DFT results

Conduction-band electrons in GeS<sub>3</sub>Tl<sub>2</sub> (space group P-1) was studied in HSE06+SOC, where its highest power factor over relaxation time (300 K) equals 17 ×10¹⁰ W/(m K² s), its highest power factor over relaxation time (600 K) equals 36 ×10¹⁰ W/(m K² s) and its highest power factor over relaxation time (900 K) equals 45 ×10¹⁰ W/(m K² s).
Within r2SCAN+rVV10 and r2SCAN, Cd<sub>2</sub>SeTe<sub>2</sub>Zn (space group Cmc2<sub>1</sub>) is found to have a strongest infrared line of 168 cm-1, a strongest infrared line's intensity of 203 km/mol, a total infrared intensity of 848 km/mol and a highest polar longitudinal frequency of 223 cm-1.
The Al 2p3/2 photoelectron line of AlCTi<sub>3</sub> (space group Pm-3m) was studied in hybrid DFT (HSE06), where its binding energy from the Fermi level equals 72.37 eV.
O<sub>12</sub>Sc<sub>4</sub>Ti<sub>3</sub> (space group P1) was studied in DFT (r2SCAN), where its volume equals 10.7 Å³ per atom.
Within DFT (r2SCAN), GeS<sub>2</sub>Sr (space group Pmc2<sub>1</sub>) is found to have a mean phonon frequency (Sr) of 116 cm-1, a mean phonon frequency (Ge) of 141 cm-1 and a mean phonon frequency (S) of 210 cm-1.
Ni<sub>3</sub>O<sub>8</sub>Zn<sub>2</sub> (space group C2/m) was studied in r2SCAN+U+SOC (remark: The undoped crystal's own electrons and holes change the coefficient by 10 μV/K or more up to 10¹⁹ per cm³ at 900 K, and the second set's often at heavier doping and lower temperature too. Those values hang on the gap, and on giving electrons and holes the same relaxation time. HSE06 gives these bands a gap of 2.32 eV), where its undoped Seebeck coefficient (best conducting, 600 K) equals 192 μV/K, its undoped Seebeck coefficient (best conducting, 900 K) equals 146 μV/K, its undoped Seebeck coefficient (second, 600 K) equals -640 μV/K, its undoped Seebeck coefficient (second, 900 K) equals -472 μV/K, its undoped Seebeck coefficient (third, 600 K) equals -591 μV/K and its undoped Seebeck coefficient (third, 900 K) equals -393 μV/K.
MnMoNbO<sub>6</sub> (space group P4<sub>2</sub>nm) was studied in r2SCAN+U (remark: without LO-TO splitting), where its highest zone-center phonon equals 826 cm⁻¹.
Within PBEsol+SOC, GeOsSc (space group P-62m) is found to have a phonon-limited resistivity at 300 K of 98.0 μΩ cm.
Within DFT (r2SCAN), SrBi2HfO6 (space group R3) (remark: without LO-TO splitting) is found to have a highest zone-center phonon of 631 cm⁻¹.
BiSr<sub>2</sub> (space group I4/mmm) was studied in HSE06+SOC, where its undoped Seebeck coefficient with scattering by density of states (300 K) equals -85 μV/K, its undoped Seebeck coefficient with scattering by density of states (600 K) equals -86 μV/K and its undoped Seebeck coefficient with scattering by density of states (900 K) equals -76 μV/K.
Within DFT (r2SCAN), Ag<sub>3</sub>F<sub>7</sub>Sn (space group Cm) is found to have a nearest neighbours (Sn–F) of 1.97 Å and a nearest neighbours (Ag–F) of 2.34 Å.
IrO<sub>7</sub>Y<sub>3</sub> (space group Cmcm) was studied in DFT (r2SCAN), where its cohesive energy with spin-orbit coupling equals 6.46 eV/atom.